a single Al adatom at an A step (with a square microfacet) of Ti(0001) by transition-state theory on PBEsol (remark: the same calculation in r2SCAN+rVV10 missed its lab check on barriers) -> jump rate per path over the step edge to the lower terrace at 25 °C 6e-07 s⁻¹, jump rate per path over the step edge to the lower terrace at 100 °C 0.0041 s⁻¹, jump rate per path over the step edge to the lower terrace at 250 °C 96 s⁻¹, jump rate per path over the step edge to the lower terrace at 400 °C 26000 s⁻¹
single Ir adatom at a close-packed step of Pt(100) by transition-state theory on r²SCAN+rVV10 (remark: this method missed its lab check on barriers; the adatom is metastable, as it's lower once it enters or rearranges the surface; functionals disagree on its spin) -> jump rate per path over the step edge to the lower terrace at 25 °C 2.5e-11 s⁻¹, jump rate per path over the step edge to the lower terrace at 100 °C 1e-06 s⁻¹, jump rate per path over the step edge to the lower terrace at 250 °C 0.19 s⁻¹, jump rate per path over the step edge to the lower terrace at 400 °C 160 s⁻¹
single Al adatom at an A-type step on Al(111) with In in every other edge site by transition-state theory on PBEsol with r²SCAN+rVV10's prefactor (remark: the same calculation in r2SCAN+rVV10 missed its lab check on barriers; the adatom is metastable, as it's lower once it enters or rearranges the surface; the added element's arrangement is assumed) -> jump rate per path over the step edge to the lower terrace at 25 °C 310 s⁻¹, jump rate per path over the step edge to the lower terrace at 100 °C 35000 s⁻¹, jump rate per path over the step edge to the lower terrace at 250 °C 7.5e+06 s⁻¹, jump rate per path over the step edge to the lower terrace at 400 °C 1.5e+08 s⁻¹
single Bi adatom at a close-packed step of W(110) by transition-state theory on RPBE with r²SCAN+rVV10's prefactor (remark: the same calculation in r2SCAN+rVV10 missed its lab check on barriers) -> jump rate per path over the step edge to the lower terrace at 25 °C 24 s⁻¹, jump rate per path over the step edge to the lower terrace at 100 °C 3400 s⁻¹, jump rate per path over the step edge to the lower terrace at 250 °C 980000 s⁻¹, jump rate per path over the step edge to the lower terrace at 400 °C 2.2e+07 s⁻¹
one adsorbed niobium atom at a step with a triangular microfacet (B type) on the (111) surface of palladium by transition-state theory on r²SCAN+rVV10 with PBEsol's prefactor (remark: this method missed its lab check on barriers; the adatom is metastable, as it's lower once it enters or rearranges the surface; the slab's magnetism may be an artefact) -> jump rate per path over the step edge to the lower terrace at 25 °C 9.6e-12 s⁻¹, jump rate per path over the step edge to the lower terrace at 100 °C 5.2e-07 s⁻¹, jump rate per path over the step edge to the lower terrace at 250 °C 0.13 s⁻¹, jump rate per path over the step edge to the lower terrace at 400 °C 120 s⁻¹
isolated osmium adatom at a B step on Os(0001) by transition-state theory on PBEsol with r²SCAN+rVV10's prefactor (remark: the same calculation in r2SCAN+rVV10 missed its lab check on barriers) -> jump rate per path over the step edge to the lower terrace at 25 °C 76 s⁻¹, jump rate per path over the step edge to the lower terrace at 100 °C 11000 s⁻¹, jump rate per path over the step edge to the lower terrace at 250 °C 3.1e+06 s⁻¹, jump rate per path over the step edge to the lower terrace at 400 °C 7.2e+07 s⁻¹
single Ni adatom at a close-packed step of Ta(110) by transition-state theory on r²SCAN+rVV10 with PBEsol's prefactor (remark: this method missed its lab check on barriers; the program warned about an electronic state; the slab's magnetism may be an artefact) -> jump rate per path over the step edge to the lower terrace at 25 °C 2.7e-09 s⁻¹, jump rate per path over the step edge to the lower terrace at 100 °C 4.2e-05 s⁻¹, jump rate per path over the step edge to the lower terrace at 250 °C 2.5 s⁻¹, jump rate per path over the step edge to the lower terrace at 400 °C 1100 s⁻¹
a single Al adatom at an A step (with a square microfacet) of Zn(0001) by transition-state theory on PBEsol with r²SCAN+rVV10's prefactor (remark: the same calculation in r2SCAN+rVV10 missed its lab check on barriers; the adatom is metastable, as it's lower once it enters or rearranges the surface) -> jump rate per path over the step edge to the lower terrace at 25 °C 1.4e+10 s⁻¹, jump rate per path over the step edge to the lower terrace at 100 °C 3.8e+10 s⁻¹
a single Rh adatom at a close-packed step of V(110) by transition-state theory on r²SCAN+rVV10 with PBEsol's prefactor (remark: this method missed its lab check on barriers; the adatom is metastable, as it's lower once it enters or rearranges the surface) -> jump rate per path over the step edge to the lower terrace at 25 °C 1.2e-15 s⁻¹, jump rate per path over the step edge to the lower terrace at 100 °C 3.4e-10 s⁻¹, jump rate per path over the step edge to the lower terrace at 250 °C 0.00057 s⁻¹, jump rate per path over the step edge to the lower terrace at 400 °C 1.6 s⁻¹
single Zn adatom at an A step (with a square microfacet) of Au(111) by transition-state theory on r²SCAN+rVV10 (remark: this method missed its lab check on barriers) -> jump rate per path over the step edge to the lower terrace at 25 °C 4.6e+09 s⁻¹, jump rate per path over the step edge to the lower terrace at 100 °C 1.6e+10 s⁻¹, jump rate per path over the step edge to the lower terrace at 250 °C 6.9e+10 s⁻¹
single Fe adatom at an A step (with a square microfacet) of Ru(0001) by transition-state theory on PBEsol (remark: the same calculation in r2SCAN+rVV10 missed its lab check on barriers) -> jump rate per path over the step edge to the lower terrace at 25 °C 20 s⁻¹, jump rate per path over the step edge to the lower terrace at 100 °C 3500 s⁻¹, jump rate per path over the step edge to the lower terrace at 250 °C 1.3e+06 s⁻¹, jump rate per path over the step edge to the lower terrace at 400 °C 3.4e+07 s⁻¹
a single Bi adatom at an A step (with a square microfacet) of Ag(111) by transition-state theory on RPBE with r²SCAN+rVV10's prefactor (remark: the same calculation in r2SCAN+rVV10 missed its lab check on barriers) -> jump rate per path over the step edge to the lower terrace at 25 °C 320 s⁻¹, jump rate per path over the step edge to the lower terrace at 100 °C 26000 s⁻¹, jump rate per path over the step edge to the lower terrace at 250 °C 4e+06 s⁻¹, jump rate per path over the step edge to the lower terrace at 400 °C 6.4e+07 s⁻¹